Computed values

Crystal, Symmetry, System, Functional, Remark, Result
Cd2KCsP2, "P-3m1, trigonal", -, r2SCAN, -, lattice constant a 4.417 Å; lattice constant c 10.74 Å
β-magnesium molybdate, -, "Hf substitutional on Mo (site 1 of 2), 1 in 4", r2SCAN, doubtful: it includes the strain energy of another functional's geometry, substitution energy 1.62 eV
CaLa2In9, P4/mmm, "neutral In vacancy (site 3 of 4), 24-atom cell, from the pure elements", LDA, doubtful: it includes the strain energy of another functional's geometry, formation energy 1.40 eV
In8P6AsSb, "Pm, monoclinic", -, r2SCAN, -, lattice constant a 7.363 Å; lattice constant b 4.252 Å; lattice constant c 14.11 Å
Pt4Rh4Ru, -, "(100)-oriented film, about 8 Å thick (on the ordered crystal's own axes), with Pd for the outermost Pt", vdW-DF3-opt1, -, work function 4.92 eV
Ag2CuVTe4, P-42m, "neutral Cu-on-Ag antisite, 32-atom cell, from the pure elements", HSE06, doubtful: it includes the strain energy of another functional's geometry, formation energy -0.28 eV
L12 MnPt3, Pm-3m, "(311) surface, 3.5 Å film", r2SCAN, doubtful: it includes the strain energy of another functional's geometry, surface energy 2.07 J/m2
MgK2C2O6, "R-3m, rhombohedral", "neutral C monovacancy, 33-atom cell", PBEsol, -, mean outward shift of the defect site's first shell of neighbours -0.088 Å; largest shift of a host atom 0.413 Å
AlNiHf, "P-62m, hexagonal", "neutral Ni monovacancy (6-fold site), 27-atom cell", PBEsol, -, density of states within about 0.4 eV of the Fermi level 0.528 states/eV per atom
rutile tin dioxide, -, "Au substitutional on Sn, 1 in 8", r²SCAN+rVV10, doubtful, net spin moment of the cell 0.500 μB; largest spin moment on one atom 0.210 μB
Co2TbB2, "I4/mmm, tetragonal", -, HSE06, not the ground state, magnetic moment 1.21 μB/atom
Sn5InO3F3Br3, "P1, triclinic", middle pair, r2SCAN, -, computed widest gap near the Fermi level 1.773 eV; computed gap between filled and empty levels 1.773 eV
NiPt2Ti3Si3, "P3m1, trigonal", -, r2SCAN, -, volume 16.0 Å³/atom
Bi5Ba, "Immm, orthorhombic", -, HSE06, -, density of states within about 0.2 eV of the Fermi level 0.540 states/eV per atom
KNbO3 (potassium niobate), "Pm, monoclinic", "Ir substitutional on Nb, 1 in 6", r2SCAN, -, net spin moment of the cell 2 μB; largest spin moment on one atom 0.906 μB
InAu2Ni, "P4/mmm, tetragonal", "neutral Ni monovacancy, 32-atom cell, from the pure elements", PBEsol, -, formation energy 0.10 eV
AgNCO, "P21/m, monoclinic", "Ni substitutional on Ag, 1 in 8", HSE06, doubtful, computed widest gap near the Fermi level 3.099 eV
Al3Mn4Ta, "P4/mmm, tetragonal", "(110) slab, 8.5 Å film", r2SCAN, -, surface energy 1.72 J/m2
HfCu2, I4/mmm, -, PBEsol, -, density of states within about 0.4 eV of the Fermi level 0.432 states/eV per atom
HfSnPtS6, P3m1, "neutral S vacancy (site 1 of 6), 36-atom cell, from the pure elements", PET-MAD-S 1.6+D3(BJ) (machine-learned potential), -, formation energy 2.85 eV
Ga2Ir2Fe2TiHf, "P-4m2, tetragonal", "neutral Ti monovacancy, 32-atom cell, from the pure elements", PBEsol, -, formation energy 4.48 eV
Ta4Nb3W3, Amm2, -, mBEEF, -, density of states within about 0.4 eV of the Fermi level 0.998 states/eV per atom
Rh2La3C2N3, "I4/mmm, tetragonal", "O substitutional on C, 1 in 10", r²SCAN+D3(BJ), -, substitution energy -0.38 eV
Y3MnAl3Si2, P-62m, -, PBEsol, not the ground state, transverse speed of sound in a polycrystal 4.053 km/s; elastic Debye temperature 501.8 K